formula, space group, system, method, result
NbCo3, P63/mmc, -, PBEsol, density of states within about 0.2 eV of the Fermi level 0.972 states/eV per atom
Al2Ga4P3As3, P1, -, PBEsol, formation energy -0.4 eV per atom
CsCl-type HfCo(110), -, 6.7-Å-thick slab, PBE, surface energy 1.7 J/m²
yttrium scandium oxide (Y3ScO6), R3, "substitutional Ca impurity at the Y site (site 1 of 3), 1 in every 9 substituted", LDA, net spin moment of the cell 1 μB; largest spin moment on one atom 0.124 μB